At the HSE level, SnSi3O8 (space group P3m1) shows a formation enthalpy of -2.49 eV atom⁻¹.
According to AM05, Sr2P2O7 (space group C2/m) has a formation enthalpy of -2.84 eV atom⁻¹.
At the HSE level, trigonal Ni3Au2CuSn6 (space group P-31m) (remark: doubtful: it includes the strain energy of another functional's geometry) shows a formation enthalpy of -0.20 eV atom⁻¹.
According to GGA-PBEsol, tetragonal ordered Zr4NiAl0.5Ga0.5 (space group P422) has a formation enthalpy of -0.36 eV atom⁻¹.
According to r²SCAN, rhombohedral Pt3Te8 (space group R-3) has a formation enthalpy of -0.26 eV atom⁻¹.
At the GGA-PBEsol level, Hf5ZrO2 (space group C2) shows a formation enthalpy of -1.47 eV atom⁻¹.
At the vdW-DF-C09 level, tetragonal HfNb2Si2 (space group P4/mbm) (remark: doubtful: it includes the strain energy of another functional's geometry) shows a formation enthalpy of -0.78 eV atom⁻¹.
At the HSE level, cubic ordered Nb3Se0.25S0.75 (space group Fm-3) (remark: doubtful: it includes the strain energy of another functional's geometry) shows a formation enthalpy of -0.25 eV atom⁻¹.